r2SCAN+rVV10 gives the (100) face of Cu3Ni2 in C2/m (7.2 Å film) a density of states within about 0.2 eV of the Fermi level of 1.174 states/eV per atom.
RPBE+U predicts that a (010) slab of O4SnTi (about 10 Å thick ({110} on the underlying tetragonal axes), with S for the outermost O) has a work function of 5.68 eV.
r2SCAN+D4 gives the (11-20) face of ordered Cd0.5Hg0.5S0.5Te0.5 in P3m1 (6.7 Å film) an ionization energy of 5.82 eV.
PBE+rVV10L predicts that the (010) surface of orthorhombic PtSi in Pnma (5.4 Å film) has a density of states within about 0.2 eV of the Fermi level of 0.391 states/eV per atom.
rev-vdW-DF2 gives a freestanding sheet of CrSiTe3 in R-3 (2 layers) a largest spin moment on one atom of 3.024 μB.
PBE+D3(BJ) gives Bi incorporated on the Mo sublattice (site 2 of 2) in Mo3NbSe8 in Imm2 (1 in 6) a substitution energy of 4.13 eV.
MACE-MPA-0 (machine-learned potential) gives a neutral missing Hf atom in C15 HfV2 (24-atom cell, V-rich) a defect formation energy of 3.54 eV.
MACE-MPA-0+D3(BJ) (machine-learned potential) predicts that O4SbY in P2/c has a shear modulus (Hill average) of 68.07 GPa, a Young's modulus (Hill average) of 171.7 GPa, a highest zone-centre vibration of the computed cell of 723.0 cm⁻¹, a Poisson's ratio (Hill average) of 0.261, a longitudinal speed of sound in a polycrystal of 5.962 km/s and a transverse speed of sound in a polycrystal of 3.390 km/s.